Q: What does HSE06 hybrid DFT give for a (001) slab of PtTiSi (Pnma, orthorhombic) (18.3 Å thin film)?
A: The WF is 4.3 eV.

Task: estimate the PW91 result for Zr2CSi (Pmc21).
Answer: N(E) within ~0.4 eV of E$_{F}$ 0.301 states/eV per atom

Task: estimate the PBE+D3(BJ) result for a (100) slab of ordered AlP$_{0.8}$As$_{0.2}$ (Imm2, orthorhombic) (7.8 Å thin film) (remark: doubtful: it includes the strain energy of another functional's geometry).
Answer: surface energy σ 1.1 J m-2

Task: estimate the DFT-LDA result for a substitutional Sn impurity at the Ge site (Sn$_\text{Ge}$) (site 1 of 3) in ordered Ge$_{0.375}$Si$_{0.625}$ (Pmm2, orthorhombic) (on 1 of 12 sublattice sites) (remark: doubtful: it includes the strain energy of another functional's geometry).
Answer: substitutional energy 0.4 eV

Q: What does MACE-MPA-0 (machine-learned potential) give for P substituting for O in RbTlO (P4/nmm) (1 in 8)?
A: The substitutional energy is 4.0 eV.

Task: estimate the vdW-DF result for a (100) slab of Ni$_{6}$Co (C2/m, monoclinic) (5.0 Å thin film).
Answer: net magnetic moment μ 0.8 μB/atom

Task: estimate the DFT-LDA result for a two-dimensional (2D) nanosheet of germanium phosphide (C2/m, monoclinic) (1 layer thick).
Answer: ionization potential (IP) 5.8 eV

Q: What does RPBE+D3 give for a substitutional Ge impurity at the P site (Ge$_\text{P}$) in Al$_{3}$PAs$_{2}$ (Imm2, orthorhombic) (on 1 of 5 sublattice sites) (remark: doubtful: it includes the strain energy of another functional's geometry)?
A: The substitutional energy is 2.3 eV.